[PBEsol] SiTi [Fm-3m], -1% (001) biaxial strain: lowest zone-centre optic mode frequency (negative when imaginary) = 402.9 cm^-1
[PBEsol] MgO, +3% (111) biaxial strain, out-of-plane dimension fixed: mean nearest-neighbour (NN) spacing = 2.147 Å, minimum first-shell coordination distance d_min of Mg = 2.147 Å, d_max from Mg to its first coordination shell = 2.147 Å
[PBEsol] LuInGa2O6 [R3]: E_form = -2.31 eV/atom
[WC] niningerite (MgS), +2% (001) biaxial strain, out-of-plane dimension fixed: calculated lowest direct band-gap energy E_dir = 3.381 eV